Computed values

Q: What does r2SCAN+rVV10 give for Cs₂CuNbSe₄ [No. 70]?
A: The elastic constant (C44) is 1.6 GPa, the elastic constant (C55) is 1.4 GPa and the elastic constant (C66) is 19.8 GPa.

Task: estimate the DFT (r2SCAN) result for Ni₂Rh₇Ir₂ [No. 2].
Answer: elastic constant (C45) -23.0 GPa, elastic constant (C46) 16.0 GPa and elastic constant (C56) -5.0 GPa

Q: What does r2SCAN+rVV10 give for MgCdTe₂ [No. 6]?
A: The elastic constant (C11) is 34.1 GPa, the elastic constant (C12) is 19.4 GPa, the elastic constant (C13) is 12.0 GPa, the elastic constant (C22) is 53.6 GPa, the elastic constant (C23) is 16.4 GPa and the elastic constant (C33) is 36.2 GPa.

Q: What does DFT (r2SCAN) give for Y247 (Ba₄Y₂Cu₇O₁₅)?
A: The elastic constant (C11) is 265 GPa, the elastic constant (C12) is 74.5 GPa, the elastic constant (C13) is 118 GPa, the elastic constant (C22) is 158 GPa, the elastic constant (C23) is 59.3 GPa and the elastic constant (C33) is 227 GPa.

Task: estimate the DFT (r2SCAN) result for Na₂PbP₂O₇ [No. 2].
Answer: elastic constant (C11) 74.2 GPa, elastic constant (C12) 21.6 GPa, elastic constant (C13) 24.2 GPa, elastic constant (C22) 91.1 GPa, elastic constant (C23) 34.1 GPa and elastic constant (C33) 76.0 GPa

Q: What does DFT (r2SCAN) give for TiCoIr₆ [No. 123]?
A: The elastic constant (C11) is 589 GPa, the elastic constant (C12) is 120 GPa, the elastic constant (C13) is 247 GPa, the elastic constant (C33) is 470 GPa, the elastic constant (C44) is 234 GPa and the elastic constant (C66) is 126 GPa.

Q: What does r2SCAN+rVV10 give for C₁₀H₁₈N₂O₆Zn₂ [No. 14]?
A: The elastic constant (C11) is 67.4 GPa, the elastic constant (C12) is 19.6 GPa, the elastic constant (C13) is 20.4 GPa, the elastic constant (C22) is 49.6 GPa, the elastic constant (C23) is 13.9 GPa and the elastic constant (C33) is 40.6 GPa.

Task: estimate the DFT (r2SCAN) result for VCrMn₂ [No. 123].
Answer: elastic constant (C11) 204 GPa, elastic constant (C12) 39.0 GPa, elastic constant (C13) 41.3 GPa, elastic constant (C33) 209 GPa, elastic constant (C44) 88.1 GPa and elastic constant (C66) 84.5 GPa

Task: estimate the DFT (r2SCAN) result for LaCoZr₂N₄ [No. 63].
Answer: elastic constant (C11) 376 GPa, elastic constant (C12) 118 GPa, elastic constant (C13) 98.7 GPa, elastic constant (C22) 396 GPa, elastic constant (C23) 129 GPa and elastic constant (C33) 351 GPa

Q: What does DFT (r2SCAN) give for CdRhF6 [R-3]?
A: The elastic constant (C11) is 41.0 GPa, the elastic constant (C12) is 14.2 GPa, the elastic constant (C13) is 27.0 GPa, the elastic constant (C33) is 62.5 GPa, the elastic constant (C44) is 27.6 GPa and the elastic constant (C14) is -11.3 GPa.

Task: estimate the DFT (r2SCAN) result for VCr₃Mn₂ [No. 8].
Answer: elastic constant (C46) 2.0 GPa

Task: estimate the DFT (r2SCAN) result for Ca₃Y₂Sb₃O₁₄ [No. 12].
Answer: elastic constant (C46) 13.3 GPa